PET-OMAD-S (machine-learned potential) predicts that magnesium silver chloride (MgAgCl3) [P21/m, No. 11] has a cell volume per atom of 23.3 Å³/atom.
PET-OMat-S (machine-learned potential) gives Ba2LiAg3Al4 intermetallic [P-4m2, No. 115] a cell volume per atom of 24.2 Å³/atom.